Computed values

## CaLa₂Pt₂ (P4/mbm, tetragonal)
r²SCAN results
G-modulus: 16.0 GPa
Young's modulus: 44.4 GPa
Poisson's ratio: 0.39
mass density: 8.85 g/cc
B: 68.7 GPa
A^U: 1.2

## La₄ScMg₅ (P4/mmm, tetragonal)
r²SCAN results
G-modulus: 20.6 GPa
Young's modulus: 52.0 GPa
Poisson's ratio: 0.26
mass density: 4.03 g/cc
B: 36.3 GPa
A^U: 3.5

## Rb3Sn2(SO4)2Cl3 (C2/m)
r²SCAN results
G-modulus: 11.0 GPa
Young's modulus: 28.2 GPa
Poisson's ratio: 0.28
mass density: 3.41 g/cc
B: 20.1 GPa
A^U: 0.71

## Ag₂Ga₂SeS₃ (C2, monoclinic)
r²SCAN results
G-modulus: 18.9 GPa
Young's modulus: 51.7 GPa
Poisson's ratio: 0.37
mass density: 4.94 g/cc
B: 64.5 GPa
A^U: 0.75